Simulation summary

Compound, System, Functional, Remark, Isotropic hyperfine interaction with the ²⁹Si nucleus [MHz], Silicon-29 dipolar hyperfine coupling constant (A∥ − A_iso)/2 [MHz]
silicon (Si), "Cr–Sn defect pair (Cr_i–Sn_Si), charge +1, spin 5/2, about C2v symmetry, nucleus: Si with 3 Si at 2.32 to 2.39 Å, 1 Cr at 2.51 Å and 1 Sn at 2.61 Å, 2.51 Å from the atom with the most spin, mean of 2 alike", HSE, the isotropic part lacks core polarization, 7.62, 0.79
4H-silicon carbide, "Be–Al defect pair (Be_Si–Al_Si), 4H polytype, charge 0, spin 1/2, on the hexagonal site of Si and the quasi-cubic site of Si, about Cs symmetry, nucleus: Si with 4 C at 1.87 to 1.91 Å, 1.87 Å from the atom with the most spin, mean of 2 alike", HSE, the ground state is unsure; may be spin-contaminated; the isotropic part lacks core polarization, 22.4, -1.20